α-quartz SiO2(0001) with 9.7 geminal silanols per nm², reaction O-H* + SiMe3(NMe2) → O-SiMe3* + HNMe2 (first ligand exchange), slab model with a 1.44 nm² lateral cell
functional: ωB97M-V//r2SCAN+rVV10 with a CCSD(T) cluster correction
remark: r2SCAN+rVV10 missed its lab check on barriers
energy barrier measured from the adsorbed state: 0.29 eV
apparent activation energy (TS relative to the separated reactants): -0.41 eV
E_a,rev (from adsorbed products): 0.82 eV
energetic span δE, max(E_j − E_i) with state j after state i, desorption included: 0.36 eV

Si(100)-(2×1) passivated with one H per dimer atom (two per dimer), etch step (*Si)SiCl3 + HCl(g) → *SiH + SiCl4(g) (HCl breaking the last Si-Si back bond; once the site has reacted with 2 HCl), periodic surface cell, 1.18 nm² in area
functional: rev-vdW-DF2//r2SCAN+rVV10
remark: r2SCAN+rVV10 missed its lab check on barriers; a lower path may exist; other bonds change too
energy barrier from the adsorbed state: 2.07 eV
energy of the transition state relative to the isolated reactants: 1.90 eV
reverse activation barrier relative to the adsorbed products: 1.56 eV